Simulation summary

According to PET-MAD-S 1.6 (machine-learned potential), AlInPBi [Pmm2] has a mean atomic volume of 28.5 A^3/atom.